First-principles data

ωB97M(2)//PBE0-D3(BJ) gives the gas-phase reaction InH2(SiMe3) → InH2 + SiMe3 (remark: not checked against measurements) a bond dissociation energy at 298 K (as an enthalpy) of 263.7 kJ/mol.
r²SCAN+rVV10 predicts that Sn-substituted perovskite CaTiO$_3$ (5 Sn on Ti sites per 8 formula units) (single SQS, zero stress, space group P1, pseudocubic axes with a ≤ b ≤ c) (remark: not checked against measurements; includes local shifts around the defects) has an average a-axis polar displacement of titanium atoms of 0.058 Å, a mean polar displacement Δ_Ti along b of 0.000 Å, an avg. Ti polar shift ∥ c of 0.062 Å and an ionic dipole moment per unit volume from formal charges of 4.9 μC/cm².
optB88-vdW//rev-vdW-DF2 predicts that the reaction Ru(acac)* → Ru(CH3C(O)CC(CH3)O)* + H* on Al-terminated RuAl(100) (acac: acetylacetonate) (remark: this method puts whole depositions too far uphill) has a reaction energy with each species adsorbed separately of 0.64 eV.
scalar-relativistic LDA predicts that an isolated C⁰–Ti⁰ atom pair (pair energy minus the sum of the isolated-atom energies, lowest state found) (remark: not checked against measurements) has an interaction energy at a separation of 0.8 Å of 55.51 eV, an interaction energy at a separation of 0.9 Å of 29.05 eV, an interaction energy at a separation of 1 Å of 13.60 eV, an interaction energy at a separation of 1.1 Å of 4.716 eV, an interaction energy at a separation of 1.2 Å of -0.421 eV and an interaction energy at a separation of 1.3 Å of -3.401 eV.